First-principles data

Crystal; Space group; Case; Functional; Remark; Result; experiment
K2CoF2Br2; C2/m, no. 12; (001)-plane biaxial strain: +1%; HSE06; without LO-TO splitting; highest zone-center phonon frequency 463 cm-1; -
Sc2SSe2; Immm, no. 71; -; LDA; -; lowest optical phonon at the zone centre (negative if imaginary) 112.6 cm⁻¹; -
lutetium niobium oxide (LuNbO4); P21/c, no. 14; -; r²SCAN; -; hole mass (harmonic mean over directions) 0.939 m_e; -
Ga4AlSb5; I-4; -; revTPSS; -; calculated smallest direct gap 0.474 eV; Al0.2Ga0.8Sb (alloy, F-43m): band gap 0.94 eV (300 K, cast ingot, p-type 8.6e17 to 2.8e18 cm-3, optical)
lithium strontium sulfide (Li2SrS2); P-3m1, no. 164; -; GW (G0W0 from r²SCAN); -; calculated smallest direct gap 5.717 eV; -
YTi3 intermetallic; Cmcm, no. 63; -; r²SCAN+SOC; -; density of states within about 0.2 eV of the Fermi level 0.938 states/eV per atom; -
InB4NP4; R3m, no. 160; -; LDA; -; hole mass (harmonic mean over directions) 0.429 m_e; -
B2PAs; P-4m2, no. 115; (100)-plane biaxial strain: -0.75%; PBEsol; -; volume 12 Å³/atom; -
ordered Hg0.5Zn0.5Se; R3m, no. 160; -; r²SCAN; -; volume 26 Å³/atom; -
VZr2Se5S; Cm, no. 8; -; HSE06+D3(BJ); -; calculated band gap 0.0 eV; -
LaGa4 intermetallic; I4/mmm, no. 139; -; PBEsol; -; bulk modulus 74 GPa; -
cesium magnesium zinc arsenide (CsMgZn3As3); Pmm2, no. 25; -; r²SCAN; -; calculated band gap 0.6 eV; -